Calculated properties

NiGeSe in F-43m, wavelength: 633, thickness: 10; DFT-PBEsol; spectrally averaged (700–1350 nm) volume-normalised absorption of a small nanosphere in water: 3.9 μm² per μm³; mean imaginary relative permittivity ε″ due to interband transitions in the 800–2500 nm range: 52.1
WTeO<sub>5</sub> in P2/c, #13; hybrid DFT (HSE06); computed direct gap E<sub>g</sub>^dir: 3.85 eV
Rb2WO4 in Fddd; DFT (r2SCAN); high-frequency dielectric constant: 2.42; lowest zone-center optical phonon frequency: 24 cm⁻¹; highest Γ-point phonon frequency including LO–TO splitting: 937 cm⁻¹
Lu<sub>3</sub>YMg<sub>2</sub>B<sub>4</sub> in P-3m1, #164, element: Y; PBEsol, harmonic; lowest non-acoustic phonon frequency at Γ using the PBEsol functional (negative values denote imaginary modes): 21 cm⁻¹; highest zone-centre vibrational frequency in PBEsol neglecting LO–TO splitting: 745 cm⁻¹; PBEsol frequency of the softest cell-doubling mode (negative values denote imaginary modes): 9 cm⁻¹; GGA-PBEsol frequency of the leading phonon instability (negative, 0 if absent): 0 cm⁻¹; ω<sub>max</sub> (PBEsol phonons): 745 cm⁻¹; average phonon frequency (PBEsol): 299 cm⁻¹
MgAuAl in F-43m, #216, wavelength: 633, thickness: 10; PBE, for the best-conducting or the mean polarisation; lowest plasmon energy for the most conductive or the average polarisation: 2.62 eV
Rh<sub>2</sub>AlGe<sub>2</sub> in P-3m1, #164; DFT-PBEsol; mass per unit volume: 8.13 g/cm³; DOS at the Fermi level: 0.21 per eV per atom
MgZnC in F-43m, #216; DFT (r2SCAN); enthalpy of formation: 0.29 eV atom⁻¹
TiWO2(PO4)2 in Pc; r2SCAN+rVV10; enthalpy of formation: -2.61 eV atom⁻¹
Hf<sub>2</sub>GeTeSe in R3m, #160; r2SCAN+rVV10; mass per unit volume: 8.72 g/cm³; decomposition energy ΔE<sub>d</sub> (compound minus competing phases): 35 meV per atom; E<sub>coh</sub>: 5.55 eV atom⁻¹; DOS at the Fermi level: 0.23 per eV per atom
LiZrSb in P6<sub>3</sub>/mmc, #194; DFT (r2SCAN); atomic volume: 19.6 Å3/atom
NbO<sub>2</sub>(ClO<sub>2</sub>) in C2, #5; r2SCAN+rVV10; lowest optic-mode frequency ω<sub>opt</sub>,min: -43 cm⁻¹; highest Γ-point phonon frequency including LO–TO splitting: 893 cm⁻¹
PdPt<sub>2</sub>In<sub>2</sub>Ga in Cmmm, #65; r2SCAN+rVV10; maximum plasma frequency over all directions: 9.09 eV; ħω_p,max − ħω_p,min: 6.44 eV